Simulation summary

PET-OMat-S (machine-learned potential) predicts that the (010) surface of Sc6GeSe2S3 [C2/m] (16.8 Å film) has a specific surface energy of 0.8 J m-2.

HSE06 gives the (100) surface of Mg2HfGa5 [I4/mmm] (6.0 Å film) an electron work function of 4.0 eV.

HSE06 gives the (010) surface of ZnInGeAs3 [Cm] (4.1 Å film) a conduction band minimum below the vacuum level of 3.7 eV.

r²SCAN predicts that a (10-11) slab of Ir<sub>3</sub>Sn<sub>4</sub> (about 7 Å thick, with Si for the outermost Sn) has an electron work function of 5.0 eV.